Calculated properties

monoclinic hafnium dioxide (No. 14), complex of a sulfur dopant on an oxygen site and a lutetium dopant on a hafnium site (S_O–Lu_Hf), charge +3, on the O site with 3 Hf at 2.04 to 2.14 Å
functional: r²SCAN
remark: such values missed their lab check
initial-state O 1s core-level shift ΔE_B with respect to the perfect crystal for the atom at 4.0 Å from the defect centre: 0.75 eV
initial-state O 1s core-level shift ΔE_B with respect to the perfect crystal for the atom at 4.3 Å from the defect centre: 0.70 eV
initial-state O 1s core-level shift ΔE_B with respect to the perfect crystal for the atom at 4.8 Å from the defect centre: 0.87 eV